* Rb3LiMn2Br8 in P-3m1: r²SCAN+U+rVV10 shifted to the HSE06 gap direct absorption onset at α = 1 μm⁻¹ 4.93 eV, calculated absorption threshold measured from the band-gap energy 0.19 eV, direct absorption onset at α = 10 μm⁻¹ 5.44 eV, direct contribution to the absorption coefficient at 589 nm 0.00 per μm, η_max of an ideal 0.5 μm thick solar cell (direct transitions only) 0.0 %
* C5H5NICl in P21/m: r²SCAN+rVV10 shifted to the HSE06 gap direct absorption onset at α = 1 μm⁻¹ 3.11 eV, calculated absorption threshold measured from the band-gap energy 0.05 eV, direct absorption onset at α = 10 μm⁻¹ 3.20 eV, direct contribution to the absorption coefficient at 589 nm 0.00 per μm, η_max of an ideal 0.5 μm thick solar cell (direct transitions only) 3.4 %
* Al2SbSe4 in P4/nnc: r²SCAN+rVV10 shifted to the HSE06 gap direct absorption onset at α = 1 μm⁻¹ 2.76 eV, calculated absorption threshold measured from the band-gap energy 0.07 eV, direct absorption onset at α = 10 μm⁻¹ 2.84 eV, direct contribution to the absorption coefficient at 589 nm 0.00 per μm, η_max of an ideal 0.5 μm thick solar cell (direct transitions only) 7.5 %
* C6H8Mn3O10P2 in P21/c: r²SCAN+rVV10 shifted to the HSE06 gap direct absorption onset at α = 1 μm⁻¹ 5.08 eV, calculated absorption threshold measured from the band-gap energy 0.58 eV, direct absorption onset at α = 10 μm⁻¹ 7.01 eV, direct contribution to the absorption coefficient at 589 nm 0.00 per μm, η_max of an ideal 0.5 μm thick solar cell (direct transitions only) 0.0 %